Computed values

Compound  Symmetry  System  Method  E$_{a}$ for Li diffusion (2% Li-site vacancies, DFT-corrected MLIP-MD) [eV]
Li$_{7}$Al$_{3}$O$_{8}$  #2  element: Li, temperature: 600, vacancies: 2  PET-MAD corrected by r2SCAN, by classical dynamics  0.59